Computed values

an O vacancy near the interface of SiO2 on the polar faces of 4H-SiC (5.3 Å into the amorphous SiO2 from interface 2, the C face, (000-1), of 4H-SiC against SiO2, at a site bonded to 2 Si) was studied in HSE06 (remark: one site in one model; a metastable level; this method missed its lab check), where its vertical level above valence band of 4H-SiC (charge +2 to +1) equals 3.34 eV, its relaxation energy after the vertical transition (charge +2 to +1) equals 2.23 eV and its mass-weighted displacement ΔQ between the charge states (+2/+1) equals 3.1 amu^½ Å.